DFT results

| Crystal | System | Theory | Remark | O-H bond length in the transition state (breaking bond) [Å] | Rigid-slab imaginary frequency at the first-order saddle point, given as a positive number [cm⁻¹] | net atomic Bader charges summed over the adsorbate in the transition state [e] | ZPE correction to the forward barrier [eV] |
|---|---|---|---|---|---|---|---|
| HCOOH* dissociation to HCOO* + H* on Cl/Mo(110) with 5.3 Cl atoms/nm² | A = 1.12 nm² | rev-vdW-DF2 | the barrier may be too high, as the path starts above the reactants' lowest state; the layer rearranges into a higher form than its reference, and a lower one may exist | 1.30 | 1193 | -0.50 | -0.17 |
| dissociation of adsorbed CH3COH into adsorbed CH3CO and H on Rh(111) | - | rev-vdW-DF2 | - | 1.40 | 1189 | 0.00 | -0.21 |
| the reaction CH3C(C)OH* → CH3C(C)O* + H* on Ir(111) | - | rev-vdW-DF2 | - | 1.36 | 1053 | -0.12 | -0.17 |